DFT results

A Ga atom (bonded to 4 O; 3.86 Å from the defect) at an O vacancy with one H 2.9 Å away (charge -1; as H on metal; the missing O was bonded to 4 Ga; the metals nearest to the vacant site are Ga at 1.4 Å, Ga at 1.5 Å, Ga at 2.4 Å, Ga at 3.5 Å and Ga at 3.8 Å) in In-Ga-O in the amorphous phase (In:Ga at. ratio 1:5) was studied in LAK on r2SCAN geometries (remark: such values missed their lab check; a learned potential made the glass; metals trap two of the electrons, and in HSE06 such forms are almost never as stable as charge +1), where its C_Q (e²qQ/h) of ⁷¹Ga equals 13.7 MHz.